{"compound": "molybdenum monocarbide", "space_group": "P-6m2", "system": "H interstitial defect (H_i), ground-state configuration, H adjacent to 3 Mo and 6 C, H2 gas as the H reservoir", "method": "PBEsol on rescaled r2SCAN geometries", "remark": "not checked against measurements", "solution energy E_sol excluding zero-point energy [eV]": 0.47, "solution energy including r2SCAN zero-point energy [eV]": 0.61}
{"compound": "Cu", "space_group": "Fm-3m", "system": "interstitial Cl, most stable site, Cl next to 6 Cu, Cl taken from HCl with release of H2", "method": "r2SCAN+rVV10 on rescaled r2SCAN geometries", "remark": "not checked against measurements; the small cell strains the interstitial, raising its energy", "solution energy E_sol excluding zero-point energy [eV]": 5.08, "solution energy including r2SCAN zero-point energy [eV]": 5.09}
{"compound": "Ti2N", "space_group": "P42/mnm", "system": "Ge on Ti's site, rich limits set by the pure elements or spontaneous vacancies, ignoring other compounds", "method": "optB86b-vdW on r2SCAN geometries", "remark": "not checked against measurements", "solution energy of Ge under Ti-rich conditions, relative to bulk Ge [eV]": 3.52, "solution energy of Ge under N-rich conditions, relative to bulk Ge [eV]": 1.34}
{"compound": "Ru2Al3", "space_group": "I4/mmm", "system": "Cl interstitial defect (Cl_i), energetically preferred site, Cl with 2 Al and 4 Ru neighbors, HCl as the Cl source, H2 released", "method": "RPBE on rescaled r2SCAN geometries", "remark": "not checked against measurements", "solution energy E_sol excluding zero-point energy [eV]": 5.34, "solution energy including r2SCAN zero-point energy [eV]": 5.36}